Computed values

crystal	space group	system	experiment	theory	remark	result
ordered CrI₁.₅Br₁.₅	-	two-dimensional (2D) nanosheet	-	DFT-PBE	-	net moment 0.75 μB per atom
Li₂Al₂SiGe₃O₁₂	#1	-	-	SevenNet-0 (machine-learned potential)	-	bulk modulus 114 GPa
Cd₂AlGa₃Se₈	#5	-	-	TPSS	doubtful: it includes the strain energy of another functional's geometry	energy of mixing from CdGa2Se4 and CdAl2Se4 in the I-4 structure 0.284 meV/atom
Pb4SeS3	Pm-3m	-	-	DFT (LDA)	-	highest zone-centre vibration of the computed cell 121.3 cm⁻¹
B1 cesium iodide (110) surface	-	10.8 Å film	CsI (Pm-3m): ionisation energy = 6.4 eV (photoemission threshold)	SCAN	-	ionization potential 5.41 eV
α-titanium trichloride	-	-	-	DFT (LDA)	-	density of states within about 0.4 eV of the Fermi level 0.654 states/eV per atom; spin polarisation near the Fermi level 78.39 %; largest spin moment on one atom 0.845 μB
Si₃GeCSn	#8	-	-	rev-vdW-DF2	doubtful: the cell and its end members may not have kept one structure	energy of mixing from Si3Ge2Sn and Si3C2Sn in the Cm structure 60.36 meV/atom
Al₂O₃ (alumina)	-	slab cut parallel to the (0001) plane, about 11 Å thick	-	DFT-PBE	-	ionization potential 6.57 eV
AlCu2InO4	P-3m1	-	-	DFT-PBE	-	lattice constant a 3.110 Å; lattice constant c 11.64 Å; density 5.668 g/cm³; mean distance to the nearest neighbour 1.916 Å; shortest distance between two atoms 1.858 Å
ordered W₀.₅Mo₀.₅N (100) surface	#44	5.7 Å film	-	DFT-PBEsol	-	surface energy 2.16 J/m²
ZrSnS₄	#164	neutral S on the Sn site (S_Sn), 24-atom cell	-	HSE06@PBE	-	theoretical widest gap near the Fermi level 1.682 eV; theoretical gap between filled and empty levels 1.682 eV
hexagonal LiIO3	-	Ti substituting for I, 1 in 6	-	DFT-PBE	-	net spin moment of the cell 1 μB; largest spin moment on one atom 0.238 μB
D022 TiAl3	I4/mmm	neutral Ti vacancy, 36-atom cell	-	DFT-PBEsol	-	density of states within about 0.4 eV of the Fermi level 0.452 states/eV per atom
Zr₂CO (10-10) surface	#166	3.8 Å film	-	DFT (LDA)	-	theoretical band gap 0.00 eV
InGa₂PSb₂	#156	neutral Ga on the Sb site (Ga_Sb) (next to 3 Ga and 1 In), 24-atom cell, from the pure elements	-	DFT-PBE	doubtful	defect formation energy 0.89 eV
Li₄SiGeO₆	#8	-	-	DFT-r2SCAN	doubtful: it includes the strain energy of another functional's geometry	energy of formation -2.45 eV per atom
Co₃Se₄ (tricobalt tetraselenide)	-	slab cut parallel to the (001) plane, about 11 Å thick	-	DFT (LDA)	doubtful	largest spin moment on one atom 0.001 μB
ordered Mg₀.₇₅Zn₀.₂₅O	#65	neutral vacant Mg site (Va_Mg) (site 1 of 2), 32-atom cell	-	PBEsol+D3	-	net spin moment of the cell 2 μB; largest spin moment on one atom 0.198 μB
NaH₂OCl	#63	-	-	DFT-r2SCAN	-	energy of formation -1.46 eV per atom
Rb₄WSeO₆	#143	-	-	PET-OMat-S+D3(BJ) (machine-learned potential)	-	shear modulus (Hill average) 5.68 GPa; Young's modulus (Hill average) 15.75 GPa; elastic constant C11 39.90 GPa; elastic constant C12 19.47 GPa; elastic constant C13 16.12 GPa; elastic constant C33 28.28 GPa
Al₂CS	#166	-	-	PET-OMAD-S (machine-learned potential)	-	energy of formation -0.45 eV per atom
Bi₄Se₄IBr₃	#6	-	-	DFT-HSE06	doubtful: it includes the strain energy of another functional's geometry	energy of mixing from BiSeI and BiSeBr in the Pnma structure 2.102 meV/atom
hexagonal germanium dioxide (0001) surface	-	7.6 Å film	bulk GeO2 (hexagonal, quartz type, P3121): band gap = 6.6 eV	SCAN	-	theoretical band gap 3.29 eV
SnGe₄Si	#156	-	-	DFT-PBE	-	volume 25.2 Å³ per atom